Simulation summary

We ran HSEsol on Ba2Pt8As (Cm) and found that its DOS near EF (about ±0.4 eV) is 0.371 states/eV per atom.
When a neutral bismuth vacancy (8-fold site) in Ba2Ca4Bi3F2 (barium calcium bismuth fluoride) (I4/mmm) (33-atom cell) is calculated with r2SCAN+SOC, the DOS near EF (about ±0.4 eV) is 0.588 states/eV per atom.
When TiMoSeTe3 (P3m1) is calculated with r2SCAN+rVV10, the a is 3.570 Å and the unit-cell parameter c is 27.65 Å.
We ran HISS on the (010) surface of La2NiRuO6 (P21/c) (11.3 Å film) and found that its valence band maximum below the vacuum level is 6.16 eV.
When YHOS (P2_1/m) is calculated with MS-PBEl, the formation energy is -2.06 eV/atom.
We ran HSE06 on an aluminum atom occupying a germanium lattice site (site 3 of 3) in SnGe3SeTe3 (Cm) (1 in 18) and found that its substitution energy is -0.17 eV.
We ran r2SCAN+rVV10 on a sheet of Bi3Se4 (R-3m) (1 layer) (remark: doubtful: it includes the strain energy of another functional's geometry) and found that its formation energy is -0.31 eV/atom.
We ran TM on Zr6N5O (C2/m) and found that its DOS near EF (about ±0.4 eV) is 0.356 states/eV per atom.
We ran rMS-RPBEl on a lead atom occupying an iridium lattice site in Ir-Cu-Al compound IrCuAl2 (Cmme) (1 in 8) (remark: doubtful: it includes the strain energy of another functional's geometry) and found that its substitution energy is 6.43 eV.
When neutral antisite scandium on the lanthanum sublattice in La-Sc-Zn compound LaScZn4 (F-43m) (24-atom cell) is calculated with r²SCAN, the avg. 1NN radial relaxation around the defect (+ outward, − inward) is -0.080 Å and the largest atomic shift in the host crystal is 0.089 Å.
When neutral antisite tungsten on the molybdenum sublattice (next to 6 Mo and 2 W) in W-Mo compound WMo8 (I4/mmm) (27-atom cell) is calculated with r2SCAN+SOC, the DOS near EF (about ±0.4 eV) is 0.569 states/eV per atom.
When a neutral Ta vacancy in TiTa2Mo5 (I4/mmm) (32-atom cell, from the pure elements) is calculated with r²SCAN, the formation enthalpy is 4.50 eV.
We ran r²SCAN on the (100) surface of perovskite YGaO3 (Pnma) (5.5 Å film) and found that its valence band maximum below the vacuum level is 5.99 eV.
When a neutral carbon vacancy (site 4 of 6) in Hf7TaC6N2 (Cm) (48-atom cell, from the pure elements) is calculated with HSE06 (remark: doubtful: it includes the strain energy of another functional's geometry), the formation enthalpy is 0.73 eV.
We ran HSE06 on an antimony atom occupying a tellurium lattice site in FrTe (francium telluride) (Pbam) (1 in 16) and found that its substitution energy is 1.47 eV.
When a (010) slab of Hg2Zn3Te5 (mercury zinc telluride) (Cm) (8.8 Å film) is calculated with GGA-PBEsol, the valence band maximum below the vacuum level is 5.08 eV.
We ran r²SCAN on Cu3AsSe4 (Pmn21) and found that its a is 7.814 Å, its lattice constant b is 6.763 Å and its unit-cell parameter c is 6.463 Å.
When a (001) slab of Ca2BiF (calcium bismuth fluoride) (P4/nmm) (8.8 Å film) is calculated with SCAN+rVV10 (remark: doubtful: it includes the strain energy of another functional's geometry), the surface energy γ is 0.57 J/m2.
We ran MS-B86bl on GaGeSb (P-3m1) and found that its DOS near EF (about ±0.4 eV) is 0.082 states/eV per atom.
We ran r²SCAN on the lithium thioindate(100) surface (Pna2_1) (3.4 Å film) and found that its electron affinity is 3.51 eV.
We ran r²SCAN on neutral helium in an interstitial position in Rb2NbCl6 (rubidium niobium chloride) (Fm-3m) (36-atom cell) and found that its DOS near EF (about ±0.4 eV) is 0.785 states/eV per atom.
When the Mg-Y-Ni compound MgY2Ni9 (C2/m) is calculated with GGA-PBEsol, the DOS near EF (about ±0.4 eV) is 0.980 states/eV per atom, the spin polarisation near the Fermi level is -19.65 % and the maximum site-projected spin moment is 0.320 μB.
We ran r²SCAN on the (101) surface of Zr4GeSi (P4/mcc) (8.3 Å film) and found that its surface energy γ is 2.03 J/m2.
When the (001) surface of TeSe (P212121) (11.2 Å film) is calculated with GGA-PBEsol, the surface energy γ is 0.13 J/m2.
As measured, ZnSiP2 (I-42d) has a Debye temperature of 445.2 K (calorimetric, extrapolated to 0 K). We ran LDA on chalcopyrite zinc silicon phosphide (I-42d) and found that its elastic modulus C44 is 76.35 GPa, its Poisson's ratio νH in the Hill approximation is 0.248, its polycrystalline P-wave velocity is 7.083 km s⁻¹, its shear sound speed (polycrystalline) is 4.101 km s⁻¹ and its elastic-constant Debye temperature TD is 514.1 K.
When a (100) film of Ba2MgAsSb (about 10 Å thick (on the ordered crystal's own axes)) is calculated with r²SCAN, the electron affinity is 2.53 eV.
When a neutral Pt vacancy in Pt2CuAl (I4/mmm) (32-atom cell, from the pure elements) is calculated with AM05 (remark: doubtful: it includes the strain energy of another functional's geometry), the formation enthalpy is 2.17 eV.
We ran PBEsol+U on a cerium atom occupying a tantalum lattice site in tantalum pentoxide (Pmmn) (25% Ce) (remark: doubtful: the moment doesn't fit the electron count, so bands are partly filled on this k-mesh) and found that its net spin magnetic moment per cell is 0.786 μB and its maximum site-projected spin moment is 0.212 μB.
We ran HSE06 on a niobium atom occupying a tantalum lattice site in Ta-W compound TaW7 (P4/mmm) (1 in 4) and found that its DOS near EF (about ±0.4 eV) is 0.293 states/eV per atom.
When a (110) slab of HfMoSi4 (hafnium molybdenum silicide) (P4/mmm) (4.5 Å film) is calculated with r²SCAN, the WF is 4.10 eV.
When HfTiSe4 (P2/m) is calculated with RPA@r2SCAN, the ΔH_mix relative to HfSe2 (P-3m1) and TiSe2 (P-3m1) is 23.34 meV per atom.
When the (110) surface of MnPdGa2 (P4/mmm) (5.9 Å film) is calculated with LDA, the WF is 4.76 eV.